DFT results

Ti2MoB2 (space group P4/mbm)
functional: r²SCAN
permittivity at 633 nm (ε1): 3.0
permittivity at 633 nm (ε2): 18

BiLa4SbN (space group Cmcm)
functional: r2SCAN+rVV10
calculated band gap with spin-orbit coupling: 0.00 eV

C2H6O (space group Pc)
functional: r2SCAN+rVV10
elastic constant (C46): -1.2 GPa

LiEu4B3N6 (space group Im-3m)
functional: r²SCAN
mean Bader basin volume (Li): 3.3 Å³
mean Bader basin volume (Eu): 18.4 Å³
mean Bader basin volume (B): 3.6 Å³
mean Bader basin volume (N): 18.1 Å³

MnIn5 (space group I4/mcm)
functional: r²SCAN
log moment slope with log volume: 0.54
hydrostatic bulk modulus: 45.9 GPa

C2H10N2Nd2O16S4 (space group P-1)
functional: r2SCAN+rVV10
elastic constant (C45): 3.0 GPa
elastic constant (C46): -5.9 GPa
elastic constant (C56): -0.6 GPa

PtLa4AsTe2 (space group P2/m)
functional: r2SCAN+rVV10
shear modulus: 27.2 GPa
Young's modulus: 71.3 GPa
Poisson ratio: 0.31
density: 7.17 g/cm³
hydrostatic bulk modulus: 62.0 GPa
universal anisotropy index: 0.60

Ta6MnRu5 (space group Immm), 99Ru Mössbauer spectrum
functional: r²SCAN
mean isomer shift against Ru metal: 0.00 mm/s

Mn4CsO8 (space group C2/m)
functional: r2SCAN+U
electron mass (along b): 1.2 m_e
electron mass (along a): 2.6 m_e

Zn2Au2Mg2Sc (space group R-3m)
functional: r²SCAN
states at the Fermi level per eV per atom of its element (Sc 3d): 1.13
states at the Fermi level per eV per atom of its element (Au 5d): 0.054
states at the Fermi level per eV per atom of its element (Zn 3d): 0.008

Rh5RuSc6 (space group Cmmm)
functional: r²SCAN
reflectance (450 nm): 32 %
reflectance (550 nm): 44 %
reflectance (633 nm): 59 %
reflectance (650 nm): 61 %

Zn3Au4Hf (space group P4/mmm)
functional: r²SCAN
resistivity times mean free path along worst axis: 11.4 ×10⁻¹⁶ Ω m²

MnTlH2Cl8 (space group C2/m)
functional: r2SCAN+U+rVV10
electron density of states mass: 18 m_e
effective density of conduction states at 300 K: 2e+21 per cm³
distance to the next conduction band of its spin: 0.76 eV
hole density of states mass: 18 m_e
effective density of valence states at 300 K: 1.9e+21 per cm³
distance to the next valence band of its spin: 0.21 eV

PdIrHfMg (space group F-43m)
functional: r²SCAN
shear modulus: 41.2 GPa
Young's modulus: 114 GPa
Poisson ratio: 0.39
density: 12.6 g/cm³
hydrostatic bulk modulus: 169 GPa
universal anisotropy index: 3.0

C13H13N5O (space group P-1)
functional: r2SCAN+rVV10
mean Bader charge (C): 0.47 e
mean Bader charge (H): 0.13 e
mean Bader charge (O): -1.16 e
mean Bader charge (N): -1.31 e

Fe6TiGe6 (space group P6/mmm)
functional: r²SCAN
log moment slope with log volume: 0.84
hydrostatic bulk modulus: 141 GPa